First-principles data

With r2SCAN+rVV10, we obtain for monoclinic C10H14CrN2NaO8 (C2/c, monoclinic) an energy separation between the spin-up and spin-down valence band maxima of 0.92 eV and an energy separation between the spin-up and spin-down conduction band minima of 0.07 eV.

With DFT-r2SCAN, we obtain for orthorhombic Sc4CSe2 (Cmmm, orthorhombic) a plasma frequency ωp of 2.98 eV, a root mean square (RMS) electron velocity on the Fermi surface of 3.25 ×10⁵ m/s, a λ × ρ0 of 19.4 ×10⁻¹⁶ Ω m², a plasma frequency along the direction where it is lowest of 2.15 eV, a max. plasma freq. of 4.00 eV and a resistivity scaling figure of merit ρλ for the best axis of 11.3 ×10⁻¹⁶ Ω m².

With DFT-r2SCAN, we obtain for Ta3Rh (Pm-3n) a plasma frequency ωp of 3.80 eV, a root mean square (RMS) electron velocity on the Fermi surface of 5.01 ×10⁵ m/s and a λ × ρ0 of 17.6 ×10⁻¹⁶ Ω m².

With DFT-r2SCAN, we obtain for tetragonal Nb2VPt (P4_2/mmc, tetragonal) a shortest V–V bond length of 2.53 angstrom, a shortest Nb–Nb bond length of 2.54 angstrom and a shortest Nb–Pt bond length of 2.83 angstrom.

With DFT-r2SCAN, we obtain for cubic BaU2N4 (Fd-3m, cubic) an E_above_hull of 0.0 meV/atom, an E_coh per atom of 6.14 eV per atom, a density of 8.70 g cm⁻³ and an E_form (SOC) of -1.592 eV per atom.

Calculations on tetragonal Sr2Cu4GeSb3 (P-4m2, tetragonal) with DFT-r2SCAN yield a bulk modulus of 70 GPa.

With r2SCAN+U, we obtain for tetragonal Sr2NiO3F (I4mm, tetragonal) a density of states at the Fermi level of 0.24 per eV per atom.

With DFT-r2SCAN, we obtain for monoclinic Sc6GaSe3S2 (C2/m, monoclinic) a magnitude of CQ(S) of 0.425 MHz and a highest-frequency S NQR line of 0.240 MHz.

Calculations on tetragonal Hf3Tc2In (P4/mmm, tetragonal) with DFT-r2SCAN yield a small-sphere absorption in water over the 400–700 nm range of 7.7 μm²/μm³ and a small-sphere absorption in water over the 700–1350 nm range of 3.9 μm²/μm³.

With r2SCAN+rVV10, we obtain for monoclinic Rb3PrTm2Se6 (C2/m, monoclinic) a heat of formation of -2.02 eV per atom.

Calculations on orthorhombic MgCu2Al5 (Immm, orthorhombic) with DFT-r2SCAN yield a Cu 3d electron count per atom (filled states) of 9.7, a band center ε_3d − EF of occupied Cu states of -4.06 eV, an Al 3p electron count per atom (filled states) of 2.4 and a band center ε_3p − EF of occupied Al states of -4.29 eV.

With DFT-r2SCAN, we obtain for tetragonal CaScPd (P4/nmm, tetragonal) a mean Bader effective charge QB of Ca of 1.31 e, a mean Bader effective charge QB of Sc of 1.36 e and a mean Bader effective charge QB of Pd of -2.68 e.